Computed values

Ta diffusion along the (20-21)[1-210] symmetric tilt grain boundary in hcp Ru
functional: RPBE
remark: the same calculation in r2SCAN missed its lab check
activation enthalpy of diffusion in the [12̄10] direction, including any defect formation enthalpy: 3.18 eV
activation enthalpy of diffusion in the [101̄4̄] direction, including any defect formation enthalpy: 4.27 eV
change in diffusion activation energy from bulk to boundary (direction of lowest activation energy): -1.56 eV
Ea,gb(min) − Ea,bulk + ΔE_seg: -2.07 eV

Ni diffusion in fcc Al along the Σ3 (112) symmetric tilt grain boundary with tilt axis [11̄0]
functional: GGA-PBEsol
remark: the same calculation in r2SCAN missed its lab check; may depend on the cell's width
activation enthalpy of diffusion in the [111̄] direction, including any defect formation enthalpy: 1.43 eV
change in diffusion activation energy from bulk to boundary (direction of lowest activation energy): -0.90 eV
Ea,gb(min) − Ea,bulk + ΔE_seg: -1.54 eV

O diffusion along the coincidence interface of Cu(111) with Si-terminated 3C-SiC(111), matched at 13:9 surface cells, rotated by 13.9°, SiC strained by -1.4% and -1.4%
functional: RPBE
remark: the same calculation in r2SCAN missed its lab check; an idealized interface
activation enthalpy of diffusion in the [1̄01] direction, including any defect formation enthalpy: 1.84 eV
activation enthalpy of diffusion in the [12̄1] direction, including any defect formation enthalpy: 1.84 eV
change in diffusion activation energy from bulk to boundary (direction of lowest activation energy): 1.38 eV
Ea,gb(min) − Ea,bulk + ΔE_seg: -1.15 eV

O diffusion along the Σ11 (332)[1-10] symmetric tilt grain boundary in bcc Mo
functional: GGA-PBEsol
remark: the same calculation in r2SCAN missed its lab check
activation enthalpy of diffusion in the [11̄0] direction, including any defect formation enthalpy: 2.03 eV
activation enthalpy of diffusion in the [113̄] direction, including any defect formation enthalpy: 1.30 eV

As transport along the Σ11 (113)/[11̄0] symmetric tilt grain boundary in face-centred cubic Ir
functional: RPBE
remark: the same calculation in r2SCAN missed its lab check; may depend on the cell's width
activation enthalpy of diffusion in the [332̄] direction, including any defect formation enthalpy: 3.02 eV
change in diffusion activation energy from bulk to boundary (direction of lowest activation energy): -0.51 eV
Ea,gb(min) − Ea,bulk + ΔE_seg: -1.27 eV